{"compound": "Bi2SnTe4", "space_group": "R-3m", "system": "(0001) surface", "method": "r2SCAN+rVV10", "surface formation energy [J m-2]": 0.14}